Calculated properties

1. gas-phase dissociative electron attachment e⁻ + n-C6H14 → CH3CH2CHCH2CH2CH3 + H⁻, parent molecule: hexane: PBE0-D3(BJ)//ωB97X-D3(BJ) (remark: not checked against measurements) thermodynamic threshold energy at 0 K 3.42 eV
2. chlorine-passivated Si(100)-2×1 surface with one chlorine atom on each dimer atom, etch step (*Si)2CCl2 + HCl(g) → (*Si)CHCl2 + *SiCl (HCl breaking the C-Si back bond; once the site has reacted with 1 Cl2; C in place of the reacting Si atom), cell area 1.18 nm²: r2SCAN+rVV10 (remark: includes the strain of a crowded layer; its k-points omit Γ, so the gap may be too wide) vacuum-aligned HOMO level of the starting slab -6.20 eV, vacuum-aligned LUMO level of the starting slab -4.69 eV
3. Ce:Hf₀.₅Zr₀.₅O₂ in the non-polar Pbcn phase, 3.12% Ce on cation sites, zero stress, one Zr₁₆Hf₁₅CeO₆₄ special quasirandom structure (SQS): r2SCAN+rVV10 volume per cation site 36.81 Å^3
4. InGaZnO4 (space group P2/m), Mn on Ga's site, with its cations ordered, in its lowest form at each charge: hybrid DFT (HSE06) (remark: not checked against measurements) relaxation volume at charge -1, Fermi level at the top of the valence band 5.1 Å^3, trace of the relaxation volume tensor for q = -1, EF at the CBM 1.4 Å^3